DFT results

Sr2UNpN6 (C2/m); DFT-r2SCAN; states at the Fermi level 0.47 per eV per atom
intermetallic Sc4AgAl3 (P4/mmm); DFT-r2SCAN; states at the Fermi level 0.71 per eV per atom
intermetallic Cr5MnRh6 (Cmmm); DFT-r2SCAN; states at the Fermi level 0.97 per eV per atom
calcium palladium phosphide (CaPd5P) (P4/mmm); DFT-r2SCAN; states at the Fermi level 0.22 per eV per atom
intermetallic In2Ga5 (C2/m); DFT-r2SCAN; states at the Fermi level 0.35 per eV per atom
yttrium rhenium boride (Y3ReB7) (Cmcm); DFT-r2SCAN; states at the Fermi level 0.30 per eV per atom
hafnium chromium silicide (HfCrSi) (P4/nmm); DFT-r2SCAN; states at the Fermi level 0.41 per eV per atom
lanthanum yttrium sulfide (LaY5S6) (C2/m); DFT-r2SCAN; states at the Fermi level 0.48 per eV per atom
intermetallic RhIr2Pt (Pmm2); DFT-r2SCAN; states at the Fermi level 0.99 per eV per atom
strontium nickel silver antimonide (Sr2Ni3AgSb4) (P-4m2); DFT-r2SCAN; states at the Fermi level 0.45 per eV per atom
intermetallic V12Ga3Sn (Pmmm); DFT-r2SCAN; states at the Fermi level 0.96 per eV per atom
scandium carbide (Sc4C5) (Pbam); DFT-r2SCAN; states at the Fermi level 0.31 per eV per atom
uranium tantalum boride (UTaB4) (P6/mmm); DFT-r2SCAN; states at the Fermi level 0.36 per eV per atom
intermetallic CaPdIn (Pnma); DFT-r2SCAN; states at the Fermi level 0.44 per eV per atom
La4In5 (P63/mcm); DFT-r2SCAN; states at the Fermi level 0.79 per eV per atom
intermetallic La2NiCu (Amm2); DFT-r2SCAN; states at the Fermi level 0.99 per eV per atom
cerium osmium silicide (CeOsSi3) (I4mm); DFT-r2SCAN; states at the Fermi level 0.62 per eV per atom
intermetallic La4CuAu (Pnma); DFT-r2SCAN; states at the Fermi level 1.00 per eV per atom
intermetallic HfFePt2 (P4/mmm); DFT-r2SCAN; states at the Fermi level 0.38 per eV per atom
CuAu3Ga (P-1); DFT-r2SCAN; states at the Fermi level 0.29 per eV per atom
intermetallic LiRh3 (Imm2); DFT-r2SCAN; states at the Fermi level 0.80 per eV per atom
silver antimonide (Ag5Sb) (Amm2); DFT-r2SCAN; states at the Fermi level 0.28 per eV per atom
intermetallic CaSc4 (I4/mmm); DFT-r2SCAN; states at the Fermi level 0.49 per eV per atom
intermetallic Ca4InGa3 (Pmm2); DFT-r2SCAN; states at the Fermi level 0.42 per eV per atom
yttrium silver arsenide (YAgAs2) (I4/mmm); DFT-r2SCAN; states at the Fermi level 0.20 per eV per atom
intermetallic Pd3In8Ga (Pm-3m); DFT-r2SCAN; states at the Fermi level 0.36 per eV per atom
calcium palladium phosphide (CaPd2P) (Pnma); DFT-r2SCAN; states at the Fermi level 0.39 per eV per atom
Zr2Cu5Al (Pbam); DFT-r2SCAN; states at the Fermi level 0.50 per eV per atom
intermetallic La6Fe (Pnma); DFT-r2SCAN; states at the Fermi level 0.95 per eV per atom
MgPd5P2 (Immm); DFT-r2SCAN; states at the Fermi level 0.37 per eV per atom
yttrium platinum germanide (Y2Pt3Ge) (R-3m); DFT-r2SCAN; states at the Fermi level 0.33 per eV per atom
BaIr2Zn2 (I4/mmm); DFT-r2SCAN; states at the Fermi level 0.20 per eV per atom